When a substitutional Fe impurity at the C site (Fe_C) in 4H-carborundum (P6₃mc, #186) (Fe_C(k) center in the 4H lattice, relaxed off-site configuration, q = +2, spin state 2S = 2) is calculated with r2SCAN, the distance from Fe to Si (the 2 nearest Si among the neighbors of Fe and of its starting site) is 2.15 Å, the stretching force constant between Fe and Si (the 2 nearest Si among the neighbors of Fe and of its starting site) is 12.8 eV/Å², the distance from Fe to Si (the 3rd nearest Si among the neighbors of Fe and of its starting site) is 2.16 Å, the stretching force constant between Fe and Si (the 3rd nearest Si among the neighbors of Fe and of its starting site) is 11.9 eV/Å², the distance from Fe to C (the nearest C among the neighbors of Fe and of its starting site) is 2.29 Å and the stretching force constant between Fe and C (the nearest C among the neighbors of Fe and of its starting site) is 2.3 eV/Å².